DFT results

Formula; Symmetry; Method; Formation energy from the elements [eV/atom]
monoclinic ordered Sr0.5Ca0.5Mg2O3; #12; SevenNet-l3i5 (machine-learned potential); -2.6